Calculated properties

Cs2Rb3CuSb2 in R-3m, rhombohedral / r²SCAN+rVV10 / mean Bader basin volume (Cs) 39.8 Å³ / mean Bader basin volume (Rb) 31.7 Å³ / mean Bader basin volume (Cu) 24.6 Å³ / mean Bader basin volume (Sb) 61.3 Å³
Ni5Rh2Cu in I4/mmm, tetragonal / DFT-r2SCAN / mean Bader basin volume (Ni) 10.8 Å³ / mean Bader basin volume (Rh) 14.0 Å³ / mean Bader basin volume (Cu) 10.9 Å³
SrIn3 in Cmcm, orthorhombic / DFT-r2SCAN / mean Bader basin volume (Sr) 21.4 Å³ / mean Bader basin volume (In) 31.5 Å³
Ti2VIr3 in Pmmm, orthorhombic / DFT-r2SCAN / mean Bader basin volume (Ti) 9.0 Å³ / mean Bader basin volume (V) 9.0 Å³ / mean Bader basin volume (Ir) 20.1 Å³
TiTaCo2Ir2Zn2 in P-4m2, tetragonal / DFT-r2SCAN / mean Bader basin volume (Ti) 9.0 Å³ / mean Bader basin volume (Ta) 12.5 Å³ / mean Bader basin volume (Co) 12.6 Å³ / mean Bader basin volume (Ir) 20.5 Å³ / mean Bader basin volume (Zn) 11.0 Å³
C5H13KN2O9P2 in P-1, triclinic / r²SCAN+rVV10 / mean Bader basin volume (K) 19.2 Å³ / mean Bader basin volume (C) 9.2 Å³ / mean Bader basin volume (P) 3.5 Å³ / mean Bader basin volume (O) 17.5 Å³ / mean Bader basin volume (N) 11.8 Å³ / mean Bader basin volume (H) 3.3 Å³
SrCuMnTe3 in Cmcm, orthorhombic / r²SCAN+rVV10 / mean Bader basin volume (Sr) 19.8 Å³ / mean Bader basin volume (Cu) 15.0 Å³ / mean Bader basin volume (Mn) 13.5 Å³ / mean Bader basin volume (Te) 36.4 Å³
bismuth disulfide in P21, monoclinic / r²SCAN+rVV10 / mean Bader basin volume (Bi) 22.0 Å³ / mean Bader basin volume (S) 25.0 Å³
K2Na2NbW3O12 in Pmm2, orthorhombic / r²SCAN+U / mean Bader basin volume (K) 15.2 Å³ / mean Bader basin volume (Na) 8.7 Å³ / mean Bader basin volume (Nb) 8.9 Å³ / mean Bader basin volume (W) 9.5 Å³ / mean Bader basin volume (O) 13.2 Å³
Ca2Ir2Sn3 in C2/m, monoclinic / DFT-r2SCAN / mean Bader basin volume (Ca) 14.2 Å³ / mean Bader basin volume (Ir) 27.9 Å³ / mean Bader basin volume (Sn) 24.2 Å³
TiNbGe in I4/mmm, tetragonal / DFT-r2SCAN / mean Bader basin volume (Ti) 11.7 Å³ / mean Bader basin volume (Nb) 16.1 Å³ / mean Bader basin volume (Ge) 23.1 Å³
Mg3Ni4In in P4/mmm / DFT-r2SCAN / mean Bader basin volume (Mg) 5.3 Å³ / mean Bader basin volume (Ni) 19.6 Å³ / mean Bader basin volume (In) 18.2 Å³
Mg2Ni2RuZn5 in P4/mbm, tetragonal / DFT-r2SCAN / mean Bader basin volume (Mg) 5.8 Å³ / mean Bader basin volume (Ni) 16.2 Å³ / mean Bader basin volume (Ru) 20.5 Å³ / mean Bader basin volume (Zn) 15.3 Å³
KH4C2PO6 in P21, monoclinic / DFT-r2SCAN / mean Bader basin volume (K) 20.2 Å³ / mean Bader basin volume (H) 3.5 Å³ / mean Bader basin volume (C) 6.3 Å³ / mean Bader basin volume (P) 2.9 Å³ / mean Bader basin volume (O) 17.2 Å³
CrPd2Pt9 in P4/mmm, tetragonal / DFT-r2SCAN / mean Bader basin volume (Cr) 9.2 Å³ / mean Bader basin volume (Pd) 13.6 Å³ / mean Bader basin volume (Pt) 16.0 Å³
Cs8I4Cl3F in R-3m / r²SCAN+rVV10 / mean Bader basin volume (Cs) 40.6 Å³ / mean Bader basin volume (I) 61.8 Å³ / mean Bader basin volume (Cl) 39.4 Å³ / mean Bader basin volume (F) 23.1 Å³
Ca3(SeO3)2I2 in C2/c / DFT-r2SCAN / mean Bader basin volume (Ca) 12.8 Å³ / mean Bader basin volume (Se) 16.2 Å³ / mean Bader basin volume (I) 45.2 Å³ / mean Bader basin volume (O) 14.8 Å³
La4PdGa12 in Im-3m, cubic / DFT-r2SCAN / mean Bader basin volume (La) 21.8 Å³ / mean Bader basin volume (Pd) 22.4 Å³ / mean Bader basin volume (Ga) 20.2 Å³
CsMn(CO3)2 in P-1 / r²SCAN+U / mean Bader basin volume (Cs) 36.0 Å³ / mean Bader basin volume (Mn) 8.1 Å³ / mean Bader basin volume (C) 3.2 Å³ / mean Bader basin volume (O) 14.6 Å³
Cs2TcI5Br in I4mm / r²SCAN+rVV10 / mean Bader basin volume (Cs) 38.3 Å³ / mean Bader basin volume (Tc) 15.6 Å³ / mean Bader basin volume (I) 45.6 Å³ / mean Bader basin volume (Br) 38.9 Å³
beta-lanthanum scandium borate / DFT-r2SCAN / mean Bader basin volume (La) 17.5 Å³ / mean Bader basin volume (Sc) 9.0 Å³ / mean Bader basin volume (B) 1.6 Å³ / mean Bader basin volume (O) 14.3 Å³
NiRh2Al3 in P4/mmm, tetragonal / DFT-r2SCAN / mean Bader basin volume (Ni) 17.4 Å³ / mean Bader basin volume (Rh) 21.6 Å³ / mean Bader basin volume (Al) 5.3 Å³
Rb3Mn2SnF9 in P-3m1, trigonal / r²SCAN+U / mean Bader basin volume (Rb) 25.1 Å³ / mean Bader basin volume (Mn) 9.8 Å³ / mean Bader basin volume (Sn) 18.1 Å³ / mean Bader basin volume (F) 15.5 Å³
MgFeRhPd in F-43m / DFT-r2SCAN / mean Bader basin volume (Mg) 5.0 Å³ / mean Bader basin volume (Fe) 11.6 Å³ / mean Bader basin volume (Rh) 20.6 Å³ / mean Bader basin volume (Pd) 19.9 Å³